{"compound": "perovskite SrZrO3:Mg (1 Mg_Sr per 8 f.u.)", "system": "stress-free, space group Pm, pseudocubic axes a ≤ b ≤ c", "method": "PBEsol", "remark": "not checked against measurements; includes local shifts around the defects", "avg. Zr polar shift ∥ a [Å]": 0.031, "average polar displacement of Zr along b [Å]": 0.000, "mean Zr polar displacement along the c axis [Å]": 0.067}
{"compound": "perovskite BaZrO3 with 2 Gd for Ba and 1 Ba vacancy in 8 formula units", "system": "lowest arrangement found, stress-free, space group Pmm2, pseudocubic axes a ≤ b ≤ c", "method": "PBEsol", "remark": "not checked against measurements; includes local shifts around the defects", "avg. Zr polar shift ∥ a [Å]": 0.088, "average polar displacement of Zr along b [Å]": 0.000, "mean Zr polar displacement along the c axis [Å]": 0.000}
{"compound": "perovskite (SrZrO3)_8 cell with N occupying 2 of the O positions and 1 more left vacant", "system": "lowest arrangement found, stress-free, space group P1, pseudocubic axes a ≤ b ≤ c", "method": "r2SCAN+rVV10", "remark": "not checked against measurements; includes local shifts around the defects", "avg. Zr polar shift ∥ a [Å]": 0.008, "average polar displacement of Zr along b [Å]": 0.005, "mean Zr polar displacement along the c axis [Å]": 0.017}